Computed values

[PBEsol on HSE06 geometries] diamond cubic silicon, N-Sn pair (N_{Si}–Sn_{Si}), charge 0, spin 1/2, about C3v symmetry, nucleus: Si with 1 N at 1.87 Å and 3 Si at 2.36 to 2.43 Å, 3.61 Å from the atom with the most spin, mean of 3 alike (remark: the isotropic part lacks core polarization): isotropic part of the ²⁹Si hyperfine tensor = 2.28 MHz, anisotropic ²⁹Si hyperfine constant b (A∥ = a + 2b) = -2.04 MHz
[DD-PBE0 on HSE06 geometries] 4H-silicon carbide, Al-H pair (Al_{Si}–H_{i}), 4H polytype, charge -1, spin 1/2, on the quasi-cubic site of Si, about Cs symmetry, nucleus: Si with 4 C at 1.85 to 1.90 Å, 3.89 Å from the atom with the most spin, mean of 2 alike (remark: this charge is never the stable one; the isotropic part lacks core polarization): isotropic part of the ²⁹Si hyperfine tensor = -40.4 MHz, anisotropic ²⁹Si hyperfine constant b (A∥ = a + 2b) = -4.45 MHz